First-principles data

| formula | system | method | remark | activation barrier from the adsorbed state [eV] | TS energy relative to separated reactants [eV] |
|---|---|---|---|---|---|
| bare TiN(100) | reaction RuCpEt(CO)2 → C9H9O2Ru* + H* (by C-H scission, with the H going to the surface's N; RuCpEt(CO)2 = dicarbonyl(cyclopentadienyl)(ethyl)ruthenium), 1.16 nm² cell | optB88-vdW//r2SCAN+rVV10 | r2SCAN+rVV10 missed its lab check on barriers | 1.52 | 0.00 |